Simulation summary

Within r2SCAN+rVV10, the reaction BCl3(g) + H* → BCl2* + HCl(g) (exchange with a surface group; the two bonds swap partners) at a surface Ge atom on H-terminated Ge(110) (1.36 nm² cell) (remark: not checked against measurements) is found to have an adsorption energy before reaction (negative if bound) of -0.28 eV, a reaction energy (from the separated reactants to the separated products) of 0.73 eV, a reaction energy (from the separated reactants to the adsorbed products, before desorption) of 0.58 eV and a desorption energy of the gaseous product of 0.14 eV.
The etch step (*CH2)(*O)2SiF + HF(g) → (*O)2SiF2 + *CH3 (HF breaking the Si-C back bond; CH2 in place of one of the site's O neighbours) on OH-terminated α-cristobalite SiO₂(101) (4.9 single silanols/nm²) (1.63 nm² cell) was studied in r2SCAN+rVV10 (remark: not checked against measurements), where its adsorption energy before reaction (negative if bound) equals -0.72 eV and its reaction energy (from the separated reactants to the product) equals -0.63 eV.
The reaction N-H* + ZrCl4 → N-ZrCl3* + HCl (first ligand exchange) on β-Si₃N₄(0001) substrate with reactive-site densities of 6.0 NH₂/nm² and 6.0 NH/nm² (1.50 nm² cell) was studied in rev-vdW-DF2//r2SCAN+rVV10 (remark: not checked against measurements; other bonds change too), where its adsorption energy before reaction (negative if bound) equals -1.35 eV.
Within HSE06-D3(BJ)//r2SCAN+rVV10, the etch step SOCl2(g) → Cl (on 1 Si) + SOCl (on 1 Si) (SOCl2 breaking its S-Cl bond) on bare Si(100), with buckled dimers (p(2×2)) (1.18 nm² cell) (remark: not checked against measurements) is found to have an adsorption energy before reaction (negative if bound) of -1.35 eV and a reaction energy (from the separated reactants to the product, at the best site found) of -3.40 eV.
Within RPBE//r2SCAN+rVV10, the etch step (*C)3SiH + HF(g) → (*C)3SiF + H2(g) (HF replacing H) on 4H-SiC(0001) with a monolayer of H (one on each outermost Si atom) (0.98 nm² cell) (remark: not checked against measurements; on the hexagonally stacked one of this polytype's two terraces) is found to have an adsorption energy before reaction (negative if bound) of 0.01 eV, a reaction energy (from the separated reactants to the separated products) of -1.12 eV, a reaction energy (from the separated reactants to the adsorbed products, before desorption) of -1.14 eV and a desorption energy of the gaseous product of 0.01 eV.
Within HSE06-D3(BJ)//r2SCAN+rVV10, the etch step (*Ge)(*GeH)(*Si)SiF + HF(g) → (*Ge)(*Si)SiF2 + *GeH2 (HF breaking the Si-Ge dimer bond) on Si₀.₅Ge₀.₅(100)-(2×1) surface, each dimer atom capped by one H (at a site where one Si atom starts bonded to F at 1.61, Si at 2.36, Ge at 2.39, Ge at 2.45 Å, 1.22 nm² cell) (remark: not checked against measurements; one random arrangement of the alloy) is found to have an adsorption energy before reaction (negative if bound) of -0.33 eV and a reaction energy (from the separated reactants to the product) of -1.34 eV.
Within ωB97M-V//r2SCAN+rVV10, the ligand transfer F* + Si(CH3)4 → CH3* + SiF(CH3)3, which hands CH3 to a top Hf atom (originally bonded to 6 F) on amorphous HfF4 (1.39 nm² cell) (remark: not checked against measurements; one site of one small amorphous model) is found to have an adsorption energy before reaction (negative if bound) of -0.53 eV, a reaction energy (from the separated reactants to the separated products) of 0.63 eV, a reaction energy (from the separated reactants to the adsorbed products, before desorption) of -0.41 eV and a desorption energy of the gaseous product of 1.04 eV.
The etch step HCl(g) → Cl (on 1 Mo) + H (on 2 Mo) (HCl splitting its H-Cl bond, starting over Mo and S) on monolayer MoS2, with one top S in 16 missing (1.40 nm² cell) was studied in HSE06-D3(BJ)//r2SCAN+rVV10 (remark: not checked against measurements), where its adsorption energy before reaction (negative if bound) equals -0.34 eV and its reaction energy (from the separated reactants to the product) equals -0.25 eV.
Within r2SCAN+rVV10, the etch step *AlF + HCl(g) → *AlF-Cl + H (on 1 O) (HCl splitting its H-Cl bond) on a-Al₂O₃ with 7.2 F atoms/nm² (at a site with one Al that starts bonded to F at 1.78, O at 1.80, O at 1.88, O at 1.88 and O at 1.88 Å, 1.11 nm² cell) (remark: not checked against measurements; one patch of a glass that a learned potential made; one site of one small amorphous model; the surface is metastable, as it has a lower form) is found to have an adsorption energy before reaction (negative if bound) of -0.68 eV.
Within rev-vdW-DF2//r2SCAN+rVV10, the reaction BH3(g) → BH2* + H* (dissociative adsorption) at the two atoms of one dimer (bare Si and bare Si) on clean (2×1)-reconstructed Si₀.₂₅Ge₀.₇₅(001) (2.51 nm² cell) (remark: not checked against measurements; one random arrangement of the alloy) is found to have an adsorption energy before reaction (negative if bound) of -1.89 eV and a reaction energy (from the separated reactants to the product) of -1.83 eV.
Within r2SCAN+rVV10, the etch step *HfBr3 + HBr(g) → *HfBr3-Br + H (on 1 O) (HBr splitting its H-Br bond; once the site has reacted with 3 HBr) on bare amorphous HfO2 (1.19 nm² cell) (remark: not checked against measurements; one patch of a glass that a learned potential made) is found to have an adsorption energy before reaction (negative if bound) of -0.32 eV.
The ligand transfer F* + TiCl4 → Cl* + TiFCl3, which hands Cl to the added Al atom (originally bonded to 5 F) on α-AlF₃(011̄2) decorated with a single added AlF₃ unit (1.92 nm² cell) was studied in r2SCAN+rVV10 (remark: not checked against measurements), where its adsorption energy before reaction (negative if bound) equals -1.65 eV, its reaction energy (from the separated reactants to the separated products) equals 0.10 eV, its reaction energy (from the separated reactants to the adsorbed products, before desorption) equals -1.71 eV and its desorption energy of the gaseous product equals 1.81 eV.